Ti$_{4}$Cu$_{3}$O$_{12}$ (space group Im$\bar{3}$), neutral point defect V$_\text{Cu}$, supercell of 38 atoms
functional: r2SCAN meta-GGA
density of states within about 0.4 eV of the Fermi energy: 0.463 states/eV per atom

W$_{5}$Mo$_{3}$ (space group Pmm2)
functional: BEEF-vdW
density of states within about 0.4 eV of the Fermi energy: 0.542 states/eV per atom

Pd$_{2}$AuBi$_{4}$ (space group R$\bar{3}$m), neutral point defect V$_\text{Pd}$, supercell of 28 atoms
functional: r2SCAN+D3(BJ)
density of states within about 0.4 eV of the Fermi energy: 0.415 states/eV per atom

Ru$_{5}$Si$_{3}$ (space group P6$_{3}$/mcm), neutral point defect Si$_\text{Ru}$ (14-fold site), supercell of 32 atoms
functional: DFT (PBEsol)
density of states within about 0.4 eV of the Fermi energy: 0.617 states/eV per atom